Calculated properties

Formula, System, Theory, Remark, N 1s binding energy minus that of nitrogen substituting for oxygen in charge state -1 [eV], N 1s initial-state CLS vs. N_O (q = -1) [eV], Final-state relaxation contribution to the N 1s BE shift (reference: N on the O sublattice at charge -1) [eV]
alpha-Al2O3, "defect pair of N at the O position and Ge at the Al position, charge 0, atom: N with 1 Ge at 1.79 Å and 3 Al at 1.85 to 1.93 Å, part of the defect", r2SCAN ΔSCF, such values missed their lab check, 1.50, 1.73, -0.23